Simulation summary

1. bare, unpassivated (110) In0.5Ga0.5As, Cl atom (bonded to Ga of the surface) of reacted SiCl4 (split into Cl3Si (on As) and Cl (on Ga)), surface coverage 0.69 nm⁻²: r2SCAN ΔSCF on r2SCAN+rVV10 geometries (remark: its lab check passed, but had no case like this; the alloy is an ordered stand-in; other products may be lower) binding energy Eb of the chlorine 2p3/2 level with respect to the vacuum level of the surface without adsorbates (calibrated to one measured line) 202.77 eV
2. bare, unpassivated (110) InP, Cl atom (in ClH2Si; bonded to Si) of reacted SiH2Cl2 (split into ClH2Si (on P) and Cl (on In)), surface coverage 0.68 nm⁻²: HSE06 ΔSCF on r2SCAN+rVV10 geometries (remark: its lab check passed, but had no case like this; other products may be lower) binding energy Eb of the chlorine 2p3/2 level with respect to the vacuum level of the surface without adsorbates (calibrated to one measured line) 204.86 eV
3. bare Ta(110), Cl atom (bonded to 3 Ta of the surface; one of 2 alike) of reacted SiHCl3 (split into ClSi (on Ta), H (on Ta) and 2 × Cl (on Ta)), coverage 0.81 per nm²: RPBE ΔSCF on r2SCAN+rVV10 geometries (remark: its lab check passed, but had no case like this; other products may be lower) Cl 2p3/2 BE (vs. EF, one-point calibration to experiment) 199.66 eV
4. MgO with a hydroxylated (111) face carrying bridging OH at an areal density of 13.1 nm⁻², Cl atom (in Cl3Ti; bonded to Ti; accepting an H bond from O; Cl-Ti 2.46 Å) of the adsorbed product of the step O-H* + TiCl4 → O-TiCl3* + HCl, surface coverage 1.09 nm⁻²: HSE06 ΔSCF on r2SCAN+rVV10 geometries (remark: its lab check passed, but had no case like this; the product may have lower forms) binding energy Eb of the chlorine 2p3/2 level with respect to the vacuum level of the surface without adsorbates (calibrated to one measured line) 200.53 eV
5. bare TiN(100), Cl atom (bonded to Ti of the surface; one of 2 alike) of reacted GaCl3 (split into ClGa (on Ti) and 2 × Cl (on Ti)), coverage 0.86 per nm²: RPBE ΔSCF on r2SCAN+rVV10 geometries (remark: its lab check passed, but had no case like this; other products may be lower) Cl 2p3/2 BE (vs. EF, one-point calibration to experiment) 198.43 eV
6. bare Rh(111), Cl atom (in Cl2Si; bonded to Si, and to Rh of the surface) of reacted SiHCl3 (split into Cl2Si (on Rh), H (on Rh) and Cl (on Rh)), coverage 1.01 per nm²: RPBE ΔSCF on r2SCAN+rVV10 geometries (remark: its lab check passed, but had no case like this; other products may be lower) Cl 2p3/2 BE (vs. EF, one-point calibration to experiment) 198.81 eV
7. HfO2(-111) (monoclinic, clean surface), Cl atom (bonded to Mo; 4.0 Å above the adsorbate-free surface's top heavy atom) of intact adsorbed MoOCl4, surface coverage 0.76 nm⁻²: PBEsol ΔSCF on r2SCAN+rVV10 geometries (remark: its lab check passed, but had no case like this; less sure, as electrons probably drifted into a level that the hole pulls down) binding energy Eb of the chlorine 2p3/2 level with respect to the vacuum level of the surface without adsorbates (calibrated to one measured line) 203.83 eV
8. Al2O3/Ga-terminated GaAs(001), added Cl atom (bonded to 1 Ga at 2.22 Å; 0.5 Å into the amorphous Al2O3 from the interface) at a Ga dangling bond (backed by two As and one O) with added Cl (charge 0; 0.2 Å into the GaAs from the interface) in a stack: PBEsol ΔSCF on HSE06 geometries (remark: atoms' shifts narrowly missed their lab check; one small model of the interface) Cl 2p3/2 line position on the binding-energy scale (GaAs VBM at zero, calibrated to one measured line) 198.47 eV